{"formula": "scandium monogermanide", "sg": "Cmcm", "xc": "r2SCAN + Boltzmann transport", "remark": "this method missed its lab check", "electrical resistivity due to phonon scattering at 673 K, current along a [μΩ·cm]": 146, "phonon-limited electrical resistivity along b at 673 K [μΩ·cm]": 79.1, "ρ_c(673 K), phonon-limited [μΩ·cm]": 26.2, "direction-averaged phonon-limited resistivity at 673 K [μΩ·cm]": 52.1}
{"formula": "D022 titanium trialuminide", "sg": "I4/mmm", "case": "D0_22 structure", "xc": "r2SCAN + Boltzmann transport", "remark": "this method missed its lab check", "electrical resistivity due to phonon scattering at 673 K, current along a [μΩ·cm]": 24.0, "ρ_c(673 K), phonon-limited [μΩ·cm]": 25.9, "direction-averaged phonon-limited resistivity at 673 K [μΩ·cm]": 24.6}
{"formula": "YRu2Si2", "sg": "I4/mmm", "xc": "r2SCAN with spin–orbit coupling + Boltzmann transport", "remark": "the same calculation in r2SCAN missed its lab check", "electrical resistivity due to phonon scattering at 673 K, current along a [μΩ·cm]": 46.4, "ρ_c(673 K), phonon-limited [μΩ·cm]": 28.4, "direction-averaged phonon-limited resistivity at 673 K [μΩ·cm]": 38.3}
{"formula": "CaCo2Si2", "sg": "I4/mmm", "xc": "RPBE + Boltzmann transport", "remark": "the same calculation in r2SCAN missed its lab check", "electrical resistivity due to phonon scattering at 673 K, current along a [μΩ·cm]": 38.6, "ρ_c(673 K), phonon-limited [μΩ·cm]": 24.8, "direction-averaged phonon-limited resistivity at 673 K [μΩ·cm]": 32.5}